Calculated properties

With RPBE ΔSCF on r²SCAN+rVV10 geometries, we obtain for a C atom (bonded to 2 C and S, and to W of the surface) of intact adsorbed PhSH on pristine W(110) (adsorption density 0.88 nm⁻²) (remark: not checked against measurements; at best metastable, as a reacted form is lower) a core-level C 1s binding-energy shift (relative to C bonded to 2 C and S in gaseous PhSH, after adding the adsorbate-free surface's work function) of -1.64 eV. Calculations on the short-circuited TaN(111)/wz-ZnO(0001)/TaN(111) heterostructure with each electrode terminated by its Ta plane (slab spanning 8 cation planes, NaCl-structure TaN constrained to the film's in-plane lattice, one domain) with r²SCAN+rVV10 (remark: not checked against measurements; an interface reacted) yield an out-of-plane strain at the film center relative to bulk with the same in-plane lattice parameters of -0.1 %.